First-principles data

DFT-r2SCAN run on beta-Ga2O3, interstitial Fe atom finished: closest iron–oxygen distance, charge state +5 = 1.84 Å, closest iron–oxygen distance, charge state +4 = 1.87 Å, closest iron–oxygen distance, charge state +3 = 1.86 Å, closest iron–oxygen distance, charge state +2 = 1.77 Å, closest iron–oxygen distance, charge state +1 = 1.81 Å
DD-RSH-CAM run on sinoite (Si2ON2), Si-site Fe finished: closest iron–oxygen distance, charge state -1 = 1.81 Å, off-centre displacement of the Fe atom at charge -1 = 0.11 Å, closest iron–oxygen distance, charge state -2 = 1.87 Å, off-centre displacement of the Fe atom at charge -2 = 0.18 Å, closest iron–nitrogen distance, charge state -4 = 2.04 Å, off-centre displacement of the Fe atom at charge -4 = 0.53 Å